First-principles data

| Compound | Symmetry | Theory | Calculated band gap [eV] |
|---|---|---|---|
| In(SH)S | Pmn21 | HSE06 | 1.91 |